DFT results

Calculations on H loss from cyclo[CCH2CH2CHCCH2CHCH]* to the surface, giving cyclo[CCH2CHCHCCH2CHCH]* + H*, on Rh(100) with r2SCAN+rVV10//rev-vdW-DF2 (remark: the same calculation in rev-vdW-DF2 missed its lab check) yield an activation energy (Ea) relative to the adsorbed reactant state of 0.35 eV.
With PBEsol ΔSCF on HSE06 geometries, we obtain for a Si atom (bonded to 3 O at 1.60 to 1.63 Å and 1 Si at 2.38 Å; 1.4 Å from the defect's centre; 4.9 Å into the amorphous SiO2 from the interface) at an O vacancy (charge 0; 5.7 Å into the amorphous SiO2 from the interface) in a stack of orthorhombic Hf0.5Zr0.5O2(100) on amorphous SiO2 (remark: atoms' shifts narrowly missed their lab check; one small model of the interface; the alloy is an ordered stand-in; the frozen core made Si's shifts 12% too large in test molecules) a ΔEB(Si 2p) relative to the same atom in the defect-free system of -0.73 eV, an initial-state term of ΔEB(Si 2p) relative to the same atom in the defect-free model of -0.31 eV and a final-state (screening) contribution to the Si 2p binding energy shift relative to the same atom in the defect-free structure of -0.42 eV.
With rev-vdW-DF2, we obtain for an ordered monolayer of the thiol C6H5F9S (R-SH → RS* + ½ H2, R = 1H,1H,2H,2H-perfluorohexyl) on bare (111)-oriented gold surface (2.75 molecules per nm², 1 per cell) (remark: not checked against measurements; without the metal adatoms that real thiolates bind; without the herringbone reconstruction) a monolayer formation energy per molecule from the uncoated substrate and the vapor (negative values favorable) of -1.01 eV and a reaction energy per unit area relative to the uncoated surface and gas-phase molecules (negative = favorable) of -2.8 eV/nm².
Calculations on Zr(NMe2)4 adsorbed on α-cristobalite SiO2(101) with 4.9 F per nm² (coverage 0.61 per nm², intact) with RPBE-D3//r2SCAN+rVV10 (remark: not checked against measurements; at best metastable, as a reacted form is lower in r2SCAN+rVV10) yield an E_ads (negative for stable adsorption) of -0.51 eV.